r2SCAN+rVV10 gives a film of α-Al(100) on stannite Cu2CdGeTe4(001) (remark: this method failed a lab check: work of separation) a work of separation (WoS) of 0.955 J/m². r2SCAN+rVV10 gives a film of α-Ta(100) on cubic RuSi(100), coincidence cell 2 (remark: this method failed a lab check: work of separation) a work of separation (WoS) of 5.03 J/m². r2SCAN+rVV10 predicts that a film of hexagonal PbI2(0001) [4H polytype] on hexagonal BeO(10-10) has a work of separation (WoS) of 0.250 J/m², a shortest nearest-neighbour distance across the interface of 3.43 Å and an interface dipole Δ of -0.0475 eV. r2SCAN+rVV10 predicts that P63/mmc YCuO2(11-22) on I-4 ZnIn2Te4(100) has a work of separation (WoS) of 0.819 J/m², a shortest nearest-neighbour distance across the interface of 2.03 Å and an interface dipole Δ of -0.491 eV. r2SCAN+rVV10 gives a film of rhombohedral La4Ti3O12(01-12) on monoclinic Ga2O3(100) a work of separation (WoS) of 0.988 J/m², a shortest nearest-neighbour distance across the interface of 2.02 Å and an interface dipole Δ of -2.13 eV. r2SCAN+rVV10 predicts that F-43m GaAs(110) on Fm-3m MgO(100) has a work of separation (WoS) of 0.309 J/m², a shortest nearest-neighbour distance across the interface of 3.00 Å and an interface dipole Δ of 0.327 eV. r2SCAN+rVV10 predicts that a film of orthorhombic Ca2SnO4(010) on TiO2(110) (P42/mnm) has a work of separation (WoS) of 1.39 J/m², a shortest nearest-neighbour distance across the interface of 1.79 Å and an interface dipole Δ of -2.47 eV. r2SCAN+rVV10 gives I41/amd YSi2(001) on P63/mmc Ru(10-10) a work of separation (WoS) of 4.68 J/m², a shortest nearest-neighbour distance across the interface of 2.27 Å and an interfacial contact potential of -0.319 eV.